First-principles data

Crystal  Space group  System  observed  Theory  Result
ordered In0.5Ga0.5Se0.5Te0.5  P63mc, no. 186  lead substituting for indium (Pb(In)), site fraction 1/8  -  r2SCAN+D3(BJ)  unit-cell parameter a 4.064 Å; unit-cell edge length c 17.07 Å; mean distance between the dopant and its 4 nearest neighbours 2.813 Å; atomic volume change ΔΩ/Ω0 0.915 %
In6Sn  R-3, no. 148  -  -  PBEsol  unit-cell parameter a 14.10 Å; unit-cell edge length c 3.173 Å
CaCuLaPd  F-43m, no. 216  barium substituting for lanthanum (Ba(La)), site fraction 1/8  -  r²SCAN  unit-cell parameter a 7.220 Å; mean distance between the dopant and its 8 nearest neighbours 3.295 Å; atomic volume change ΔΩ/Ω0 1.395 %
Al12Nb2TiW  Cmm2, no. 35  -  -  r²SCAN  unit-cell parameter a 5.397 Å; unit-cell edge length b 8.485 Å; unit-cell edge length c 10.79 Å
C4Ti5W3  R3m, no. 160  -  -  r²SCAN  unit-cell parameter a 3.030 Å; unit-cell edge length c 57.97 Å
Li3Mg  Pm-3m, no. 221  -  -  PBEsol  unit-cell parameter a 4.301 Å
cadmium silicon diphosphide chalcopyrite  -  -  a = 5.678, c = 10.423 Å (tetragonal)  r²SCAN  unit-cell parameter a 5.693 Å; unit-cell edge length c 10.48 Å
Ge2MnPdSr  I-4m2, no. 119  -  -  r²SCAN  unit-cell parameter a 4.317 Å; unit-cell edge length c 10.70 Å